Computed values

1. W2FeB2 (P4/mbm), +1% uniaxial strain along [001]: PBEsol+DMFT calculated band gap 0.00 eV
2. Hf3Mn3Ru4Ir2 (P4/mmm): PBEsol+DMFT calculated band gap 0.00 eV
3. MnNiS2 (R-3m): MVS (remark: doubtful) calculated band gap 0.00 eV
4. Hf2Nb3MoC4 (P3m1): rMS-RPBEl calculated band gap 0.00 eV
5. PtHgF6 (R-3), +1.6% uniaxial strain along [0001]: DFT-HSE06 calculated band gap 3.67 eV
6. Rh4CuAl5 (P4/mmm), +2.4% biaxial strain in the (001) plane, other dimensions held: HSEsol calculated band gap 0.00 eV
7. Sn2Si4C3Ge3 (Pmm2), -2% biaxial strain in the (010) plane: DFT-r2SCAN calculated band gap 0.00 eV
8. Sr2AuO2I (R-3m): HSEsol calculated band gap 3.44 eV
9. Ca4Sn2S3O5 (Pm), +1% biaxial strain in the (001) plane: DFT-HSE06 calculated band gap 1.88 eV
10. Mn2Al3Ga3 (P2/m): DFT-PBEsol calculated band gap 0.00 eV
11. Mg2C (Fm-3m), -2.25% biaxial strain in the (001) plane: DFT-r2SCAN calculated band gap 1.05 eV
12. SrRuTeO6 (P312): r2SCAN0 calculated band gap 3.14 eV